DFT results

Q: What does r2SCAN+U give for La2Ti4O11 in #65?
A: The heat of formation is -3.5 eV/atom.

Task: estimate the r2SCAN result for Zr2Co2BeSi in #26.
Answer: heat of formation -0.5 eV/atom

Q: What does r2SCAN give for TcAsP3 in #2?
A: The heat of formation is -0.4 eV/atom.

Task: estimate the r2SCAN result for EuTa3N5 in #63.
Answer: heat of formation -1.4 eV/atom

Task: estimate the HSE06 result for Fe3CrO6 in #148.
Answer: heat of formation -1.9 eV/atom

Q: What does r2SCAN+rVV10 give for AgVCl4 in #43?
A: The heat of formation is -1.3 eV/atom.

Task: estimate the r2SCAN+rVV10 result for spinel CuCr2Te4.
Answer: heat of formation -0.4 eV/atom

Q: What does r2SCAN+rVV10 give for BiCu2O4 in #88?
A: The heat of formation is -1.0 eV/atom.

Task: estimate the PBE result for LiBSe2 in I-42d.
Answer: heat of formation -0.6 eV/atom

Task: estimate the r2SCAN result for LiAlF4 in #20.
Answer: heat of formation -3.6 eV/atom

Q: What does r2SCAN+rVV10 give for Mg2SiS4 in #82?
A: The heat of formation is -1.2 eV/atom.

Q: What does r2SCAN give for OsP4 in #20?
A: The heat of formation is -0.4 eV/atom.

Q: What does r2SCAN+rVV10 give for K2AgVS4 in #15 (no spin)?
A: The heat of formation is -1.1 eV/atom.

Task: estimate the r2SCAN+U result for CrTi2O5 in Cc.
Answer: heat of formation -3.0 eV/atom

Q: What does r2SCAN+rVV10 give for PbTeBr6 in #148?
A: The heat of formation is -0.6 eV/atom.

Task: estimate the r2SCAN result for Sm4ThCo2B6 in #166.
Answer: heat of formation -0.5 eV/atom

Q: What does r2SCAN give for LiOsB in #62 (no spin)?
A: The heat of formation is -0.1 eV/atom.

Q: What does r2SCAN+D4 give for IBrCl2 in #12?
A: The heat of formation is -0.2 eV/atom.

Task: estimate the r2SCAN result for LaPdAl2 in #63.
Answer: heat of formation -0.8 eV/atom

Task: estimate the r2SCAN result for KZnMoF6 in #129.
Answer: heat of formation -2.7 eV/atom

Task: estimate the r2SCAN+rVV10 result for ThOS in #129.
Answer: heat of formation -3.4 eV/atom

Task: estimate the r2SCAN+U result for NaV4O10 in #33.
Answer: heat of formation -2.3 eV/atom

Task: estimate the r2SCAN+U result for LiCoPO4 in #9.
Answer: heat of formation -2.3 eV/atom

Q: What does vdW-DF3-opt2 give for TlOCl in #59?
A: The heat of formation is -0.8 eV/atom.

Q: What does r2SCAN give for Y4InN5 in #166?
A: The heat of formation is -1.6 eV/atom.

Q: What does r2SCAN give for KTiO(BO3) in #143?
A: The heat of formation is -2.8 eV/atom.

Q: What does r2SCAN+rVV10 give for PdICl in Pca21?
A: The heat of formation is -0.5 eV/atom.

Task: estimate the r2SCAN+rVV10 result for YF3 in #194.
Answer: heat of formation -4.2 eV/atom
As measured, YF3 (orthorhombic, Pnma) has a formation enthalpy of -410.7 kcal/mol (298 K).

Q: What does r2SCAN+rVV10 give for Rb2NbBr4F2 in #12?
A: The heat of formation is -2.1 eV/atom.

Task: estimate the r2SCAN+rVV10 result for FrRaF3 in #167.
Answer: heat of formation -3.5 eV/atom

Q: What does r2SCAN give for Li4RhOsO6 in #12?
A: The heat of formation is -1.6 eV/atom.

Task: estimate the r2SCAN+rVV10 result for UCI in C2/m (no spin).
Answer: heat of formation -0.6 eV/atom